Computed values

orthorhombic Al5ZnHf6 (Cmmm, #65) by PET-OMat-S (machine-learned potential) => formation energy -0.32 eV per atom
orthorhombic C8H4Cr2Se8P2 (Cmce, #64) by rVV10 => formation energy 0.64 eV per atom